Computed values

Within GFN1-xTB (tight binding), AlB5As6 [Pm] is found to have a V/N of 14.4 A^3/atom.